Calculated properties

compound & space group & case & functional & remark & magnetization M [μB per atom] \\
\hline
PdFeCo$_3$Ni$_3$ intermetallic & P4mm & - & DFT (LDA) & - & 1.2 \\
manganese(II) bromide & C2/m & ε$_{biax}$ = +1.6% in the (001) plane, all other strains zero & rVV10 & - & 0.0 \\
vanadium tantalum oxide VTaO$_4$ & Cmc2$_1$ & in the ScTaO$_4$ lattice & DFT-PBEsol & - & 0.3 \\
CuV2S4 & Fd-3m & at 6 GPa & vdW-DF-cx & - & 0.0 \\
LiNiP2O7 & C2 & +1.6% biaxial strain in the (100) plane, other dimensions held & DFT-PBEsol & - & 0.1 \\
CdCoO2 & R3m & - & DFT-PBE & not the ground state & 0.8 \\
ScVIr6B & F-43m & on the lattice of ScNbIr6B & DFT-PBE & - & 0.1 \\
yttrium orthoferrite & Pm-3m & - & HSE03 & - & 1.0 \\
1T-chromium diselenide & - & - & DFT (r2SCAN) & - & 0.8 \\
Fe4CoPtNi2 & P4/mmm & - & PW91 & - & 1.8 \\
vanadium dioxide(R) & - & -1.2% uniaxial strain parallel to [001] & DFT-PBEsol & - & 0.3 \\
HfMnPb intermetallic & P-62c & - & DFT-PBE & - & 0.7 \\